Calculated properties

[HSE06] NaSmSe2 in R-3m: calculated band gap = 0.00 eV
[HSE06] SrPd4Bi2 in P42/mnm: calculated band gap = 0.00 eV
[HSE06] CsCoF3 in P63/mmc (remark: doubtful: the run may have ended in a false, metastable or unconverged electronic or spin state): calculated band gap = 3.82 eV
[HSE06] Au8Sb, (110) film, about 13 Å thick, with Pd for the outermost Au: calculated band gap = 0.00 eV
[HSE06] CaBi2O4 in C2/m, (001) surface, 18.3 Å film: calculated band gap = 3.12 eV
[r²SCAN+D3(BJ)-ATM] Ba3Zn2P4(010) surface in C2/m, 4.3 Å slab: calculated band gap = 0.63 eV
[DSH] half-Heusler TiCoAs: calculated band gap = 1.33 eV
[HSE06] Al3BN2P2 in P3m1, (11-20) surface, 6.6 Å film: calculated band gap = 2.46 eV
[r²SCAN+SOC] Ta5W3(110) surface in P4/mmm, 4.6 Å slab: calculated band gap = 0.00 eV
[HSE12s] Ag3Cu, (110) film, about 8 Å thick ({100} on the underlying cubic axes): calculated band gap = 0.00 eV
[PBEsol] ordered WGe0.5Si1.5(010) surface in Immm, 11.9 Å slab: calculated band gap = 0.00 eV
[HSE06] titanium aluminide (TiAl) in Pmma, (010) facet, 13.5 Å slab: calculated band gap = 0.00 eV; vs observed: bulk TiAl (phase not stated): band gap 0 eV (metallic, no gap)
[LDA] gold monoiodide (AuI) in C2/m, 2D sheet, 4-layer stack: calculated band gap = 1.28 eV
[r²SCAN+SOC] Sc2Pt4AlGe(010) surface in Amm2, 8.8 Å slab: calculated band gap = 0.00 eV
[v2-sregTM] CuSiAsS(11-20) surface in R3m, 5.6 Å slab: calculated band gap = 0.00 eV
[HSE03] BaLiBiTe3 in P21/m: calculated band gap = 1.61 eV